Simulation summary

r2SCAN with HSE06 band edges gives the calcium self-interstitial (Ca_i) in orthorhombic perovskite CaTiO3 (in the growth regime where the defect forms most readily) (remark: By its imaginary polar vibration the perfect crystal would distort at 0 K, and these numbers are for the undistorted form) a formation energy in the +1 charge state with the Fermi level at the valence band maximum of 0.47 eV.
r2SCAN with HSE06 band edges gives a cobalt substitutional on lutetium (Co_Lu) in Lu2Ge2O7 (P-1) (Wyckoff position 2i (0.23, 0.45, 0.24), at the chemical potential limit that most favours the defect) (remark: further charges may be stable) a formation energy in the +2 charge state with the Fermi level at the valence band maximum of 0.81 eV.